According to G0W0@ωB97X-D3(BJ)//ωB97X-D3(BJ), gaseous OsOCl3 (name: trichlorooxoosmium) (remark: not checked against measurements) has a BE of occupied level 19 (levels counted from the highest, degeneracies grouped) of 30.5 eV.

At the G0W0@ωB97X-D3(BJ)//ωB97X-D3(BJ) level, gaseous InMe(NEtMe) (name: (ethylmethylamido)(methyl)indium) (remark: not checked against measurements) shows a BE of occupied level 19 (levels counted from the highest, degeneracies grouped) of 23.9 eV, a BE of occupied level 20 (levels counted from the highest, degeneracies grouped) of 24.0 eV, a BE of occupied level 21 (levels counted from the highest, degeneracies grouped) of 24.0 eV and a BE of occupied level 22 (levels counted from the highest, degeneracies grouped) of 26.9 eV.

At the G0W0@ωB97X-D3(BJ)//ωB97X-D3(BJ) level, gaseous Mo(MeCp) (name: (methylcyclopentadienyl)molybdenum) (remark: not checked against measurements) shows a BE of occupied level 19 (levels counted from the highest, degeneracies grouped) of 21.1 eV, a BE of occupied level 20 (levels counted from the highest, degeneracies grouped) of 22.1 eV, a BE of occupied level 21 (levels counted from the highest, degeneracies grouped) of 23.6 eV and a BE of occupied level 22 (levels counted from the highest, degeneracies grouped) of 26.6 eV.

According to G0W0@ωB97X-D3(BJ)//ωB97X-D3(BJ), gaseous SiCl2(NHtBu) (name: (tert-butylamido)dichlorosilicon) (remark: not checked against measurements) has a BE of occupied level 19 (levels counted from the highest, degeneracies grouped) of 19.1 eV, a BE of occupied level 20 (levels counted from the highest, degeneracies grouped) of 22.8 eV, a BE of occupied level 21 (levels counted from the highest, degeneracies grouped) of 24.7 eV, a BE of occupied level 22 (levels counted from the highest, degeneracies grouped) of 24.9 eV, a BE of occupied level 23 (levels counted from the highest, degeneracies grouped) of 25.6 eV and a BE of occupied level 24 (levels counted from the highest, degeneracies grouped) of 28.1 eV.

At the G0W0@ωB97X-D3(BJ)//ωB97X-D3(BJ) level, gaseous MnCp(NH2) (name: amido(cyclopentadienyl)manganese) (remark: not checked against measurements) shows a BE of occupied level 19 (levels counted from the highest, degeneracies grouped) of 17.5 eV, a BE of occupied level 20 (levels counted from the highest, degeneracies grouped) of 18.0 eV, a BE of occupied level 21 (levels counted from the highest, degeneracies grouped) of 22.4 eV, a BE of occupied level 22 (levels counted from the highest, degeneracies grouped) of 24.9 eV and a BE of occupied level 23 (levels counted from the highest, degeneracies grouped) of 26.9 eV.

According to G0W0@ωB97X-D3(BJ)//ωB97X-D3(BJ), gaseous Rh(chd) (name: (1,3-cyclohexadiene)rhodium) (remark: not checked against measurements) has a BE of occupied level 19 (levels counted from the highest, degeneracies grouped) of 19.2 eV, a BE of occupied level 20 (levels counted from the highest, degeneracies grouped) of 19.9 eV, a BE of occupied level 21 (levels counted from the highest, degeneracies grouped) of 23.1 eV, a BE of occupied level 22 (levels counted from the highest, degeneracies grouped) of 23.6 eV and a BE of occupied level 23 (levels counted from the highest, degeneracies grouped) of 25.9 eV.

At the G0W0@ωB97X-D3(BJ)//ωB97X-D3(BJ) level, gaseous MoCl2(NMe2) (name: dichloro(dimethylamido)molybdenum) (remark: not checked against measurements) shows a BE of occupied level 19 (levels counted from the highest, degeneracies grouped) of 21.0 eV, a BE of occupied level 20 (levels counted from the highest, degeneracies grouped) of 23.9 eV, a BE of occupied level 21 (levels counted from the highest, degeneracies grouped) of 23.9 eV and a BE of occupied level 22 (levels counted from the highest, degeneracies grouped) of 28.3 eV.